Ni₂W(CN)₈ in I4/mcm, No. 140 (temperature: 300 K) was studied in DFT-r2SCAN, where its lattice thermal conductivity along the a axis within a single 100 nm grain equals 2.7 W m-1 K-1, its lattice contribution to the thermal conductivity along b within one grain of size 100 nm equals 2.7 W m-1 K-1 and its lattice thermal conductivity κL of an individual 100 nm crystallite along the c axis equals 3.8 W m-1 K-1.
Ba₂EuTaO₆ in R-3, No. 148 (temperature: 300 K) was studied in DFT-r2SCAN, where its lattice thermal conductivity along the a axis within a single 100 nm grain equals 1.4 W m-1 K-1, its lattice contribution to the thermal conductivity along b within one grain of size 100 nm equals 1.4 W m-1 K-1 and its lattice thermal conductivity κL of an individual 100 nm crystallite along the c axis equals 1.5 W m-1 K-1.